DFT results

Q: What does DFT-PBEsol give for the (11-23) surface of hexagonal TaNi2Be (space group P6_3/mmc) (spin polarization neglected)?
A: The work function φ is 4.41 eV.

Q: What does DFT-r2SCAN give for hexagonal NaGeP (space group P6_3mc)?
A: The net magnetic moment μ is 0.00 Bohr magnetons per atom.

Q: What does r2SCAN+U give for rhombohedral ZrV4O12 (space group R-3)?
A: The computed VBM–CBM gap is 2.25 eV.

Q: What does r2SCAN+rVV10 give for tetragonal NaSr2Nb3Ru8Sn5 (space group P4/mmm)?
A: The shear modulus is 35 GPa and the Young's modulus is 89 GPa.